DFT results

According to r2SCAN, a Zn atom (bonded to 5 O; 2.01 Å from the defect) at an O vacancy (charge +2; the missing O was bonded to 2 In and 2 Zn; nearest metals Zn at 2.0 Å, In at 2.2 Å, In at 2.5 Å, Zn at 2.6 Å and Ga at 3.1 Å) in amorphous-phase InGaZnO4 (remark: not checked against measurements; a learned potential made the glass; includes a lasting rearrangement of the glass; without the cell's charged background, about 0.2 eV higher per unit of positive charge; with the core hole its sign may differ) has an initial-state ΔBE(Zn 1s) vs. the Zn mean in the defect-free film of 0.43 eV and an initial-state Zn 1s core-level shift (CLS) from the same atom's binding energy in the pristine structure of 0.35 eV.

According to r2SCAN, a Zn atom (bonded to 4 O; 2.57 Å from the defect) at an O vacancy holding two H (charge +2; as one H on metal and a hydroxyl; the missing O was bonded to 2 Ga and 1 Zn; nearest metals Ga at 1.8 Å, Ga at 1.9 Å, Zn at 2.3 Å, Zn at 2.7 Å and Zn at 3.6 Å) in amorphous oxide of Ga and Zn in the atomic ratio 1:2 (remark: not checked against measurements; a learned potential made the glass; without the cell's charged background, about 0.2 eV higher per unit of positive charge; with the core hole its sign may differ) has an initial-state ΔBE(Zn 1s) vs. the Zn mean in the defect-free film of 0.07 eV and an initial-state Zn 1s core-level shift (CLS) from the same atom's binding energy in the pristine structure of 0.58 eV.